First-principles data

| formula | system | method | remark | result |
|---|---|---|---|---|
| aqueous cleavage of the Si-N bond of Si(NHSiH3)2F-NHSiH3 (a cluster model of silicon nitride) by water (helped by NH4⁺) | 3 extra explicit H2O, [etchant] = 1 M, associative pathway | ωB97M-V/C-PCM//B3LYP-D4 | this method missed its lab check | Gibbs free energy of the fifth intermediate (adduct) relative to the separated reactants at 25 °C 28.3 kJ/mol; free energy of the Si–N bond-breaking transition state TS4 relative to the isolated reactants at 25 °C 33.1 kJ/mol; relative free energy of the product complex (PC) at 25 °C, with the sum of the isolated reactants set to zero -9.9 kJ/mol |
| aqueous Si–N bond cleavage in Si(NH2)3-NHSiF3 (Si3N4 cluster model) by H2O with the assistance of H3PO4 | 3 extra explicit H2O, [etchant] = 1 M, associative pathway | ωB97M-V/SMD//B3LYP-D4 | this method missed its lab check | Gibbs free energy of the fifth intermediate (adduct) relative to the separated reactants at 25 °C -8.2 kJ/mol; relative free energy of TS6 (Si-N scission, 25 °C, isolated reactants = 0) 2.9 kJ/mol; relative free energy of the product complex (PC) at 25 °C, with the sum of the isolated reactants set to zero -89.7 kJ/mol |